Computed values

gaseous InMe3(NMe3)⁺, doublet, cation of: trimethyl(trimethylamine)indium | ωB97X-D3(BJ) | maximum bond angle θ(C-In-N): 103 degrees